formula, space group, theory, volume [Å³ per atom]
TaVMo, Imma, DFT (r2SCAN), 16